| Crystal | Symmetry | Case | Method | Result |
|---|---|---|---|---|
| monoclinic hafnia | No. 14 | (Lu<sub>Hf</sub>–W<sub>Hf</sub>) defect complex, charge 0, spin 1/2, about C1 symmetry, nucleus: Hf with 7 O at 2.04 to 2.23 Å, 3.41 Å from the atom with the most spin | r2SCAN on HSE06 geometries | site spin magnetisation (Voronoi-cell integration) 0.007 electrons |
| 4H-SiC | P63mc | Mg on Si's site next to vanadium (V, which isn't a vacancy) on Si's site, 4H polytype, charge -2, spin 1/2, on the quasi-cubic site of Si and the quasi-cubic site of Si, about C1 symmetry, nucleus: Si with 4 C at 1.86 to 1.89 Å, 3.07 Å from the atom with the most spin, mean of 2 alike | HSE | site spin magnetisation (Voronoi-cell integration) 0.009 electrons; s-orbital spin population in the atom's PAW sphere 0.004 electrons; p-orbital spin population in the atom's PAW sphere 0.004 electrons |